Calculated properties

Compound  Symmetry  System  Theory  Remark  Result  lab value
2H-gallium monophosphide(11-20) surface  -  3.9 Å thick film  PBEsol  doubtful: it includes the strain energy of another functional's geometry  surface energy per unit area 0.66 J m⁻²  GaP (F-43m): surface energy 2.6 J/m² (single crystal, (100) face, indentation bend fracture)
TaNbC2  R-3m  neutral Nb-on-Ta antisite, 28-atom cell, from the pure elements  PBEsol  -  ΔEf 0.05 eV  -
CoPd2Ni  Pmm2  -  MACE-MPA-0 (machine-learned potential)  without LO-TO splitting  top zone-centre optical mode 222 cm^-1  -
CoCu3  Pm-3m  -  TPSS  doubtful  DOS near EF (about ±0.4 eV) 0.762 states/eV per atom; spin polarization near EF -62.45 %  -
ordered Hf0.5Ti0.5C  R-3m  -  r2SCAN  -  DOS near EF (about ±0.4 eV) 0.136 states/eV per atom  -
ordered Mg0.5Zn0.5O  P-4m2  substitutional Mn impurity at the Zn site, 1 out of 8  LDA  -  net spin magnetisation per cell 5.001 Bohr magnetons; largest local spin magnetic moment μ_spin 4.197 Bohr magnetons  -
Si6CGe5  P3m1  substitutional As impurity at the Ge site (site 1 of 5), 1 out of 15  LDA  doubtful: it includes the strain energy of another functional's geometry  substitutional energy 0.30 eV  -
Ga3As2Sb  Imm2  (010) surface, 18.5 Å film  BLYP+D3(BJ)  doubtful: it includes the strain energy of another functional's geometry  surface energy per unit area 0.99 J m⁻²  -
LaY2LuO6  P3m1  -  PBE  -  cell length a 3.718 Å; cell length c 11.86 Å  -
Al3P2As  Imm2  -  HSE06@PBE  -  theoretical Eg 2.15 eV  -
SnSSe  P21/m  2D sheet, 2L  r2SCAN  -  EA 5.24 eV  -
PdZn(11-20) surface  R-3m  7.1 Å thick film  LDA  -  DOS near EF (about ±0.2 eV) 0.340 states/eV per atom  -
α-zinc(II) chloride(110) surface  -  8.3 Å thick film  PBE  -  ionisation energy 7.71 eV  -
PtCoO2  R-3m  (11-20) surface, 5.6 Å film  PBEsol  -  average distance from each atom to its closest neighbor 1.875 Å; distance between the top and bottom atomic planes of the slab 4.188 Å; minimum interatomic distance 1.835 Å  -
PtPdS4  P2/m  -  PBE  -  DOS near EF (about ±0.2 eV) 0.207 states/eV per atom  -
NiFe(001) surface  C2/m  4.3 Å thick film  r2SCAN  -  magnetization M 1.87 μB per atom  -
NbTiO4  I-4m2  -  SevenNet-0 (machine-learned potential)  -  formation enthalpy -2.76 eV/atom  -
bcc indium metal(001) surface  -  5.7 Å thick film  PBE  -  DOS near EF (about ±0.2 eV) 0.603 states/eV per atom  -
Sn2Si3C4Ge  P3m1  (11-20) surface, 3.4 Å film  LDA  -  EA 4.00 eV  -
Be4PdZn  F-43m  substitutional In impurity at the Zn site, 1 out of 4  PBE  -  substitutional energy 1.03 eV  -
BiPd  P63/mmc  -  PBEsol  -  cell length a 4.263 Å; cell length c 5.617 Å; ρ 11.85 g/cm3; average distance from each atom to its closest neighbor 2.821 Å; minimum interatomic distance 2.809 Å  a = 4.23, c = 5.69 Å (sobolevskite), density 11.88 g/cm³ (sobolevskite, X-ray density)
SnPbSi4C3Ge3  Cm  -  PBEsol  -  formation enthalpy 0.53 eV/atom  -
Rb2BiSbAl2O7  P3m1  -  PBE  doubtful  directionally averaged hole effective mass (harmonic mean) 1.855 m_e  -
rhombohedral antimony(III) iodide  -  2D sheet, 1L  PBE+D3(BJ)  -  directionally averaged hole effective mass (harmonic mean) 1.263 m_e  -